r²SCAN gives the (010) face of Ca7O2Pb3 in Cmmm a r2SCAN-calculated energy of nondissociative adsorption of NH3 of -0.84 eV.
r²SCAN gives the (010) face of Sb2SeY3 in Immm a r2SCAN-calculated energy of nondissociative adsorption of NH3 of -1.03 eV.
r²SCAN predicts that the (100) face of inverse perovskite Er3InN has a r2SCAN-calculated energy of nondissociative adsorption of NH3 of -0.96 eV.
r²SCAN gives the (011) face of Ba3NaO in Amm2 a r2SCAN-calculated energy of nondissociative adsorption of NH3 of -0.55 eV.